reaction IrCp(CO)2* → Ir(CO)2* + (Cp)* on Ir(211) precovered with 7.7 O per nm², surface cell area 1.82 nm² by RPBE//rev-vdW-DF2 (remark: the barrier may be too high, as the path starts above the reactants' lowest state; no saddle was found on the path) -> Ea,app along the proposed path (gas-phase reactant as reference) 1.15 eV
the reaction Ni(CO)4* → Ni(CO)3* + CO* on Al/Ni-terminated NiAl(110) precovered with 2.1 CH3CH(CH2)CH3 per nm², 0.94 nm² cell by rev-vdW-DF2 (remark: this method missed its lab check on clean surfaces' barriers; no saddle, as the path falls straight to the products; the top lies below the separated reactants or products) -> Ea,app along the proposed path (gas-phase reactant as reference) -1.61 eV